Calculations on tetragonal ZnAl2GeN4 in I-42m (temperature: 300) with self-consistent phonons (a learned potential corrected by r²SCAN, on DFT's structure as the potential relaxed it when warm) yield a lowest static phonon frequency in the supercell at room temperature (SCPH, r2SCAN-corrected potential) of 98 1/cm, a static ω of the softest cell-doubling phonon (T = 300 K, SCPH, r²SCAN-corrected ML potential) of 141 1/cm, a static frequency of the lowest-lying zone-centre optic mode at room temperature by SCPH with an interatomic potential corrected to the r2SCAN level of 190 1/cm, a lowest optical ω_static(Γ), if polar (SCPH, 300 K, r2SCAN-corrected MLP) of 190 1/cm, an anharmonicity measure σ including zero-point motion at room temperature from SCPH with an r2SCAN-corrected potential of 0.18 and a mean atomic volume at room temperature by SCPH with an r²SCAN-corrected machine-learned force field of 10.95 Å^3/atom.